Calculated properties

- amorphous InGaZnO_x (In/Ga/Zn molar ratio 2/1/3), O atom (bonded to 1 In and 3 Zn; 2.68 Å from the defect) at interstitial H (charge -1; as a hydroxyl; nearest metals Zn at 2.3 Å, Zn at 2.4 Å, Zn at 2.5 Å, Zn at 2.6 Å and In at 2.8 Å): DFT-r2SCAN (remark: not checked against measurements; a learned potential made the glass; metals trap two of the electrons, and in HSE06 such forms are almost never as stable as charge +1; includes a lasting rearrangement of the glass; without the cell's charged background, about 0.2 eV higher per unit of positive charge; with the core hole its sign may differ) ΔEB(O 1s, initial state) with respect to the pristine-film O average 0.07 eV, initial-state O 1s core-level binding energy shift relative to the same atom in the defect-free structure -0.43 eV
- amorphous Ga2O3 (a-Ga2O3), O atom (bonded to 4 Ga; 2.64 Å from the defect) at interstitial H (charge -1; as H on metal; nearest metals Ga at 1.6 Å, Ga at 1.9 Å, Ga at 2.9 Å, Ga at 3.0 Å and Ga at 3.4 Å): DFT-r2SCAN (remark: not checked against measurements; a learned potential made the glass; usually not the lowest form at this charge; includes a lasting rearrangement of the glass; without the cell's charged background, about 0.2 eV higher per unit of positive charge; with the core hole its sign may differ) ΔEB(O 1s, initial state) with respect to the pristine-film O average -0.37 eV, initial-state O 1s core-level binding energy shift relative to the same atom in the defect-free structure -0.01 eV
- amorphous In-Ga-Zn oxide (In:Ga:Zn = 4:1:1), O atom (bonded to 3 In; 3.34 Å from the defect) at interstitial H (charge -1; as H on metal; nearest metals Zn at 1.7 Å, In at 1.9 Å, In at 3.1 Å, Zn at 3.2 Å and In at 3.2 Å): DFT-r2SCAN (remark: not checked against measurements; a learned potential made the glass; usually not the lowest form at this charge; without the cell's charged background, about 0.2 eV higher per unit of positive charge; with the core hole its sign may differ) ΔEB(O 1s, initial state) with respect to the pristine-film O average -0.05 eV, initial-state O 1s core-level binding energy shift relative to the same atom in the defect-free structure 0.03 eV
- non-crystalline Ga-Zn oxide of metal composition Ga:Zn = 2:1, O atom (bonded to 3 Ga; 3.36 Å from the defect) at an O vacancy (charge +2; the missing O was bonded to 2 Ga and 1 Zn; nearest metals Zn at 1.9 Å, Ga at 1.9 Å, Ga at 3.0 Å, Zn at 3.3 Å and Ga at 3.5 Å): DFT-r2SCAN (remark: not checked against measurements; a learned potential made the glass; without the cell's charged background, about 0.2 eV higher per unit of positive charge; with the core hole its sign may differ) ΔEB(O 1s, initial state) with respect to the pristine-film O average -0.07 eV, initial-state O 1s core-level binding energy shift relative to the same atom in the defect-free structure -0.04 eV
- amorphous InGaZnO_x (In/Ga/Zn molar ratio 2/1/2), O atom (bonded to 2 In and 2 Zn; 3.07 Å from the defect) at an O vacancy (charge +2; the missing O was bonded to 3 In and 1 Zn; nearest metals Zn at 2.0 Å, In at 2.2 Å, In at 2.6 Å, Zn at 2.8 Å and In at 3.2 Å): DFT-r2SCAN (remark: not checked against measurements; a learned potential made the glass; without the cell's charged background, about 0.2 eV higher per unit of positive charge; with the core hole its sign may differ) ΔEB(O 1s, initial state) with respect to the pristine-film O average 0.05 eV, initial-state O 1s core-level binding energy shift relative to the same atom in the defect-free structure -0.03 eV
- non-crystalline In-Ga oxide of metal composition In:Ga = 1:2, O atom (bonded to 2 In and 1 Ga; 2.92 Å from the defect) at interstitial H (charge -1; as a hydroxyl; nearest metals Ga at 2.4 Å, Ga at 2.5 Å, Ga at 2.5 Å, In at 2.9 Å and Ga at 3.2 Å): DFT-r2SCAN (remark: not checked against measurements; a learned potential made the glass; metals trap two of the electrons, and in HSE06 such forms are almost never as stable as charge +1; without the cell's charged background, about 0.2 eV higher per unit of positive charge; with the core hole its sign may differ) ΔEB(O 1s, initial state) with respect to the pristine-film O average -0.38 eV, initial-state O 1s core-level binding energy shift relative to the same atom in the defect-free structure -0.20 eV
- non-crystalline Ga-Zn oxide of metal composition Ga:Zn = 1:2, O atom (bonded to 1 Ga and 2 Zn; to 1 Ga and 3 Zn without the defect; 3.84 Å from the defect) at interstitial H (charge +1; as a hydroxyl; nearest metals Ga at 2.4 Å, Zn at 2.5 Å, Zn at 2.5 Å, Zn at 2.7 Å and Zn at 2.7 Å): DFT-r2SCAN (remark: not checked against measurements; a learned potential made the glass; includes a lasting rearrangement of the glass; without the cell's charged background, about 0.2 eV higher per unit of positive charge; with the core hole its sign may differ) ΔEB(O 1s, initial state) with respect to the pristine-film O average -0.29 eV, initial-state O 1s core-level binding energy shift relative to the same atom in the defect-free structure -0.43 eV
- non-crystalline Ga-Zn oxide of metal composition Ga:Zn = 1:1, O atom (bonded to 2 Ga and 2 Zn; to 2 Ga and 1 Zn without the defect; 2.99 Å from the defect) at an O vacancy holding one H (charge +1; as H on metal; the missing O was bonded to 2 Ga and 1 Zn; nearest metals Ga at 1.8 Å, Ga at 2.7 Å, Zn at 3.0 Å, Zn at 3.5 Å and Ga at 3.6 Å): DFT-r2SCAN (remark: not checked against measurements; a learned potential made the glass; without the cell's charged background, about 0.2 eV higher per unit of positive charge; with the core hole its sign may differ) ΔEB(O 1s, initial state) with respect to the pristine-film O average 0.22 eV, initial-state O 1s core-level binding energy shift relative to the same atom in the defect-free structure 0.54 eV